DFT results

compound; space group; method; elastic stiffness coefficient c13 [GPa]; elastic stiffness coefficient c33 [GPa]; elastic stiffness coefficient c44 [GPa]; VRH Poisson's ratio; polycrystalline longitudinal elastic wave velocity v_l [km/s]; polycrystalline transverse sound velocity [km/s]
stannite Cu2ZnSiS4; I-42m, #121; DFT (PBEsol); 75.82; 122.0; 51.36; 0.320; 5.862; 3.013